r²SCAN+rVV10 run on hexagonal BaMo3Te3 (space group #176) finished: Fermi-level density of states = 0.42 per eV per atom
r2SCAN run on NbRu2Ir (space group P4/mmm) finished: Fermi-level density of states = 0.93 per eV per atom
r2SCAN run on triclinic CuAu3Ga (space group #2) finished: Fermi-level density of states = 0.29 per eV per atom
r2SCAN run on cubic Ba4InNb3O12 (space group #229) finished: Fermi-level density of states = 0.26 per eV per atom
r2SCAN run on orthorhombic Sc2HfCu4Si4 (space group #71) finished: Fermi-level density of states = 0.26 per eV per atom
r2SCAN run on tetragonal Sr2Ag4SnGe3 (space group #115) finished: Fermi-level density of states = 0.39 per eV per atom
r2SCAN run on tetragonal Ca2RhAu (space group #123) finished: Fermi-level density of states = 0.26 per eV per atom
r2SCAN run on monoclinic CuAg2In2 (space group #15) finished: Fermi-level density of states = 0.22 per eV per atom
r2SCAN run on rhombohedral CrMn4Rh10Ga5 (space group #166) finished: Fermi-level density of states = 0.28 per eV per atom
r2SCAN run on rhombohedral BaIr2Zn (space group #166) finished: Fermi-level density of states = 0.67 per eV per atom
r2SCAN run on orthorhombic SrZn4Ga2 (space group #65) finished: Fermi-level density of states = 0.27 per eV per atom
r2SCAN run on tetragonal TiTaCu2Si4 (space group #99) finished: Fermi-level density of states = 0.17 per eV per atom